Task: estimate the rev-vdW-DF2 result for ordered Hf0.75Zr0.25C [Pm-3m] (remark: doubtful: it includes the strain energy of another functional's geometry).
Answer: ZrC–HfC mixing energy (Fm-3m endmembers as reference) 5.172 meV atom⁻¹